When the reaction O-[C6H15Si]* + Ru(EtCp)2 → O-Ru(EtCp)* + [C6H15Si]EtCp (Ru(EtCp)2 = bis(ethylcyclopentadienyl)ruthenium) at a full inhibitor layer of (tert-butyl)(dimethylamino)dimethylsilane (bound by SiMe2(tBu)(NMe2) + H* → SiC6H15* + C2H7N; 0.7 per nm²) on methylated amorphous SiO2 with 2.8 Si-CH3/nm² and 1.4 OH/nm² (model of SiOCH) (10 Pa gas pressure, 1.45 nm² cell) is calculated with transition-state theory on HSE06-D3(BJ)//r²SCAN+rVV10 (remark: not checked against measurements; a structure isn't fully relaxed; from a constrained structure, not a true saddle; one patch of a glass that a learned potential made; the slab may have a lower form; with estimated vibrations), the base-10 logarithm of the unimolecular rate constant from the adsorbed state in s⁻¹ at 250 °C is -20.8.
When the vacancy-Ti pair (V_Si–Ti_Si) in 4H-SiC in P63mc, #186 (4H polytype, charge -3, spin 1/2, on the hexagonal site of Si and the quasi-cubic site of Si, about C1 symmetry, nucleus: C with 4 Si at 1.88 to 1.91 Å, 2.91 Å from the atom with the most spin) is calculated with r²SCAN on HSE06 geometries (remark: in a test radical the isotropic part was over 25% off the all-electron value), the isotropic ¹³C hyperfine coupling constant is 18.1 MHz and the axial component b of the carbon-13 hyperfine tensor (A∥ = a + 2b) is 5.60 MHz.
When the isolated neutral Si–Te diatomic system (most stable electronic state found) is calculated with scalar-relativistic r²SCAN, the splitting between the two lowest-energy electron configurations found (R = 0.4 Å) is 0.18 eV, the splitting between the two lowest-energy electron configurations found (R = 0.45 Å) is 0.41 eV, the splitting between the two lowest-energy electron configurations found (R = 0.5 Å) is 0.03 eV, the splitting between the two lowest-energy electron configurations found (R = 0.6 Å) is 0.75 eV, the splitting between the two lowest-energy electron configurations found (R = 0.8 Å) is 0.74 eV and the splitting between the two lowest-energy electron configurations found (R = 0.9 Å) is 0.82 eV.
When the reaction SiBrCH3* → SiCH3* + Br* on C54-TiSi2(111) is calculated with non-spin-polarized r²SCAN+rVV10//rev-vdW-DF2 (remark: the same calculation in rev-vdW-DF2 missed its lab check; these minima needn't be the lowest), the forward activation energy from the local minimum immediately preceding the transition state is 0.413 eV and the transition-state energy relative to the local minimum just after it on the reaction path is 0.027 eV.
We ran r2SCAN meta-GGA on an In atom (with a share of the trapped electrons; neighbours O at 2.10, 2.30 and 2.34 Å; nearest metal In at 2.82 Å; 2.56 Å from the defect) at interstitial H (charge -1; as a hydroxyl; nearest metals In at 2.5 Å, In at 2.5 Å, In at 2.6 Å, Zn at 2.9 Å and Ga at 3.1 Å) in amorphous-phase InGaZnO4 (remark: such values missed their lab check, which had only other elements; a learned potential made the glass; metals trap two of the electrons, and in HSE06 such forms are almost never as stable as charge +1; includes a lasting rearrangement of the glass) and found that its QCC C_Q for In-115 is -400 MHz and its asymmetry parameter η of the electric field gradient tensor is 0.15.
We ran r²SCAN+rVV10 on the etch step Cl2(g) → Cl (on 1 Mg) + Cl (on 1 O) (Cl2 breaking its Cl-Cl bond) on bare MgO(100) (1.41 nm² cell) (remark: charges from the smooth valence density) and found that its Bader charge on the reacting Mg in the TS is 1.67 e and its Bader charge on the reacting O in the TS is -1.12 e.
We ran ωB97M-V//r²SCAN+rVV10 on the etch reaction SrF2(s) + Hacnac(g) → SrF(acnac)(g) + HF(g) (acnac = 4-iminopent-2-en-2-olate) of periodic bulk crystal of SrF2 in Fm-3m (remark: only r2SCAN+rVV10 has a lab check's verdict) and found that its ΔE_overall per atom removed is 4.52 eV.
When CoSi2 in Fm-3m, #225 (fluorite structure, uniaxial tension along [110], all other stress components relaxed) is calculated with r2SCAN meta-GGA, the tensile stress (true) at 1% extension is 2.23 GPa, the tensile stress (true) at 2.5% extension is 5.88 GPa, the tensile stress (true) at 5% extension is 12.1 GPa, the tensile stress (true) at 7.5% extension is 17.9 GPa, the tensile stress (true) at 10% extension is 23.0 GPa and the tensile stress (true) at 12.5% extension is 27.0 GPa.
When the open [1-100] step on the (0001) surface of Ru in P63/mmc, #194 (single-layer height, without reconstruction) is calculated with r²SCAN+rVV10 on rescaled PBEsol geometries (remark: this method missed its lab check; not converged with the slab's thickness or the k-mesh; run without spin, though a magnetic state lies lower), the ratio of step energies (this one's per length to that of the close-packed steps (A and B in turn)) is 1.13.
When the gas-phase abstraction reaction of Cl atoms with AlH(CH3)2 to give Al(CH3)2 and HCl is calculated with PBE0-D3(BJ)//ωB97X-D3(BJ), the reaction enthalpy ΔHr (298 K) is -86.6 kJ/mol.
When the conversion of adsorbed CH3C(C)O and adsorbed oxygen into adsorbed CH2C(C)O and adsorbed OH on Mo(321) is calculated with harmonic transition-state theory on RPBE//rev-vdW-DF2, the 200 °C forward rate constant per site at unit coverages, log10(k/s⁻¹) is -1.3, the 300 °C forward rate constant per site at unit coverages, log10(k/s⁻¹) is 1.1, the 400 °C forward rate constant per site at unit coverages, log10(k/s⁻¹) is 2.8 and the lg(k_rev/s⁻¹) at 300 °C, site-normalised, unit coverages is 7.3.
We ran r²SCAN ΔSCF on an In atom (with a share of the trapped electrons; neighbours O at 2.09, 2.13, 2.22 and 2.39 Å; nearest metal Zn at 2.88 Å; 4.98 Å from the defect) at interstitial H (charge -1; as a hydroxyl; nearest metals Zn at 2.2 Å, Zn at 2.4 Å, In at 2.6 Å, In at 2.6 Å and In at 2.7 Å) in a-In-Zn-O (cation ratio In:Zn = 1:1) (remark: not checked against measurements; a learned potential made the glass; metals trap two of the electrons, and in HSE06 such forms are almost never as stable as charge +1; includes a lasting rearrangement of the glass; without the cell's charged background, about 0.2 eV higher per unit of positive charge) and found that its core-electron binding energy shift ΔCEBE of In 3d from the In mean in the defect-free film is -0.23 eV.
When BaMg4Si3 in P4/mmm, #123 (relaxed using the r2SCAN functional) is calculated with HSE06 + Boltzmann transport with a constant mean free path (remark: not checked against measurements; its Fermi surface is small, so slight doping could change this greatly), the [ρ(B) − ρ(0)]/ρ(0) (orbital, B ⊥ J, mean of three axes, Bλ = 100 T nm) is 3.9 %, the [ρ(B) − ρ(0)]/ρ(0) (orbital, B ⊥ J, mean of three axes, Bλ = 1000 T nm) is 120 %, the orbital Δρ∥/ρ0 averaged over three axes at Bℓ = 100 T·nm is 0.63 % and the orbital Δρ∥/ρ0 averaged over three axes at Bℓ = 1000 T·nm is 3.2 %.
We ran rev-vdW-DF2//r²SCAN+rVV10 on the reaction H2(g) → H* + H* (dissociative adsorption; H goes to the Al rest atom and H to the Al adatom) at an adatom and the nearest rest atom (bare Al and bare Al) on clean AlN(0001)-2×2 with Al adatoms (1.00 nm² cell) (remark: not checked against measurements) and found that its reactant adsorption energy (negative if bound) is -0.22 eV and its reaction energy relative to the separated reactants is -1.39 eV.
We ran ωB97M-V//ωB97X-D3(BJ) on gaseous La(OH)2 (name: dihydroxolanthanum) and found that its E(cation, optimized) − E(cation, neutral geometry) is -0.16 eV and its ΔE_relax (anion, neutral geometry → anion geometry) is 0.03 eV.
When the reaction RuO4 → RuO3* + O* at a full inhibitor layer of HCOOH (bound by HCOOH → CHO2* + ½ H2; 5.6 per nm²) on bare TiN(100) (1.78 nm² cell, gas at 10 Pa) is calculated with transition-state theory on rev-vdW-DF2//r²SCAN+rVV10 (remark: not checked against measurements; a product has no bond to the surface, and might desorb; its electronic state is in doubt; the adsorbed precursor is ionized, so this holds only at about one per cell; the product can fall back, so it assumes a further step that takes 1 s; with estimated vibrations), the lg(r_net / s⁻¹) per site, competing pathways excluded, T = 150 °C is -16.0, the lg(r_net / s⁻¹) per site, competing pathways excluded, T = 250 °C is -15.4 and the lg(r_net / s⁻¹) per site, competing pathways excluded, T = 350 °C is -15.0.